Computed values

trigonal GeSSe in P3m1 by PET-MAD-S 1.6+D3(BJ) (machine-learned potential) => lowest zone-center optical phonon frequency (negative if imaginary) 138.1 cm-1